Simulation summary

| Compound | System | Method | Remark | Harmonic frequency [1/cm] |
|---|---|---|---|---|
| α-cristobalite SiO₂(101) surface with 4.9 single silanol groups per nm² | band of the Si-O stretch of OH bonded to In and Si (one mode per cell) at the reacting site after the step In-O-H* + HfCl4 → In-O-HfCl3* + HCl (earlier: InMe3 binds at O-H and loses Me as CH4, then H2O replaces the grafted group's Me with OH, releasing CH4 (twice)), 1.6 nm² supercell | r2SCAN+rVV10 | such values missed their lab check in r2SCAN+rVV10; the product may have lower forms | 847 |